First-principles data

BuSH adsorbed on α-cristobalite SiO2(101) with 2.4 OSiMe3 and 2.4 OH per nm², coverage 0.61 per nm², intact / ωB97M-V//r2SCAN+rVV10 (remark: not checked against measurements; distant slab atoms move, so it may depend on the cell's size; one of several forms of this termination) / adsorption energy (negative if bound): -0.64 eV